Calculated properties

[GGA-PBEsol] Sc₃AlSi₂ (#71), applied [100]–[010] shear of +1.12%: lowest optical phonon at the zone centre (negative if imaginary) = 150.2 cm⁻¹
[GGA-PBEsol] Nb₂WTiSi₄ (#25): bulk modulus = 179 GPa
[r2SCAN meta-GGA] SrHfF₆ (#225): electron effective mass = 0.66 m_e
[BEEF-vdW] SnPb₅C₄Ge₂ (#1): theoretical band gap = 0.00 eV
[SevenNet-l3i5 (machine-learned potential)] MgZnGeSe4 (I-4): volume = 26.0 Å³/atom
[SG4] InSn (#59): volume = 25.6 Å³/atom
[r2SCAN meta-GGA] Heusler MnFe₂Si, uniaxial [001] strain of +1.5%: lowest optical phonon at the zone centre (negative if imaginary) = 259.4 cm⁻¹
[HSE06 hybrid DFT] Hf₂Co₃Al (#166): theoretical band gap = 0.00 eV
[HSE06 hybrid DFT] ordered InP₀.₇₅Sb₀.₂₅ (#121): theoretical smallest direct gap = 0.893 eV
[rMS-RPBEl] TiPt₆Pd (#123), at 15 gigapascals: volume = 14.1 Å³/atom
[r2SCAN meta-GGA] Al₂C₃ (#12): density = 3.298 g/cm³, mean distance to the nearest neighbour = 1.683 Å, lattice constant a = 4.199 Å, lattice constant b = 4.198 Å, lattice constant c = 5.552 Å, β of the conventional cell = 112.2 °
[PET-OMAD-S (machine-learned potential)] AgCuHgSnTe₄ (#82), at 2 gigapascals: volume = 30.0 Å³/atom
[r2SCAN meta-GGA] La₂CoNiS₆ (#148): density of states within about 0.2 eV of the Fermi level = 0.497 states/eV per atom
[GGA-PBEsol] BaPbBiTaO₆ (#8): hole mass (harmonic mean over directions) = 0.494 m_e, shear modulus (Hill average) = 37.42 GPa, Young's modulus (Hill average) = 100.7 GPa, Poisson's ratio (Hill average) = 0.345, longitudinal speed of sound in a polycrystal = 4.187 km/s
[r2SCAN+SOC] ZrCu₂Sn (#194): volume = 16.8 Å³/atom
[HSE06 hybrid DFT] K2CdSiSe4 (I-42m), on the lattice of K2CdSiTe4: lowest optical phonon at the zone centre (negative if imaginary) = -29.08 cm⁻¹
[GGA-PBEsol] Ba₂PtZnN (#123): elastic constant C33 = 254.8 GPa, elastic constant C44 = 22.20 GPa, Poisson's ratio (Hill average) = 0.302, longitudinal speed of sound in a polycrystal = 3.630 km/s, transverse speed of sound in a polycrystal = 1.932 km/s, elastic Debye temperature = 220.1 K
[r2SCAN meta-GGA] ordered ZnGa₀.₅Al₁.₅O₄ (#166), (0001)-plane biaxial strain: +2.4%: energy relative to the unstrained cell = 14.36 meV/atom, mean in-plane stress, positive in tension = 9.621 GPa
[HSE06 hybrid DFT] CuNiGe₃O₈ (#8), (100)-plane biaxial strain: -2.25%: lowest optical phonon at the zone centre (negative if imaginary) = 159.7 cm⁻¹
[HSE03] PtIr₂Cu₃ (#187): volume = 13.4 Å³/atom
[r2SCAN meta-GGA] L12 FePt₃ (#221), uniaxial [110] strain of +1.5% (remark: not the ground state): lowest optical phonon at the zone centre (negative if imaginary) = 96.64 cm⁻¹
[optB88-vdW] HfZrSnC (#187): volume = 17.8 Å³/atom
[GGA-PBEsol] CaAuO₂ (#12): static dielectric constant = 17.7
[GGA-PBEsol] Nb₂Cu (#129): density of states within about 0.2 eV of the Fermi level = 0.775 states/eV per atom, Drude plasma energy (mean over directions) = 4.937 eV, Drude plasma energy (in the basal plane) = 5.286 eV, Drude plasma energy (along c) = 4.150 eV, resistivity times mean free path, ρλ (mean over directions) = 9.825 10⁻¹⁶ Ω m², resistivity times mean free path, ρλ (in the basal plane) = 8.425 10⁻¹⁶ Ω m²